rev-vdW-DF2 predicts that the elementary step Si2* → 2 Si* on Al3Sc(111) with mixed Al/Sc termination (remark: the saddle has no imaginary mode on a rigid slab; the barrier may be too low, as DFT didn't follow the whole path) has a Si-Si distance in the transition state (breaking bond) of 3.07 Å, a net Bader charge on the adsorbate in the transition state of -2.48 e and a zero-point correction to the forward barrier of -0.02 eV.